First-principles data

MnRaF₄ in Cmc2₁ was studied in r2SCAN+U, where its T_N equals 24 K, its mean-field ordering temperature equals 58 K, its paramagnetic Curie temperature θ_p equals -60 K, its spin wave (SW) bandwidth W_SW equals 6.0 meV and its spin-wave velocity along the fastest direction equals 3.0 km s⁻¹.